Simulation summary

| Crystal | Space group | System | Functional | Result |
|---|---|---|---|---|
| YAgSTe | No. 25 | +2% biaxial strain in the (001) plane | GLLB-SC | effective mass of electrons 0.48 mₑ |
| TaNbN2 | Imm2 | - | TPSS | volume 11 Å³/atom |